According to HISS, an oxygen vacancy (V_O) in the vicinity of the β-Ga₂O₃(2̄01)/amorphous SiO₂ interface (1.0 Å into the β-Ga₂O₃ layer from interface 1, site with 3 gallium neighbours) (remark: one site in one model; shallow levels aren't counted) has a stable charge with the Fermi level at the VBM of β-Ga2O3 of 2 e and a stable charge with the Fermi level at the CBM of β-Ga2O3 of 0.00 e.